DFT results

With GGA-PBE, we obtain for hexagonal BN (pressure: 1.5 GPa) an electron effective mass of 0.47 m_e.
Calculations on marcasite FeS$_2$ with r2SCAN meta-GGA yield an electron effective mass of 1.55 m_e.
Calculations on Ag$_6$InAuS$_4$ (space group R$\bar{3}$, no. 148) with GGA-PBEsol yield an electron effective mass of 0.37 m_e.
Calculations on ordered Cd$_{0.4}$Zn$_{0.6}$S (space group R3m, no. 160) (-3% equibiaxial strain in (11$\bar{2}$0), other strain components zero) with GGA-PBEsol yield an electron effective mass of 0.16 m_e.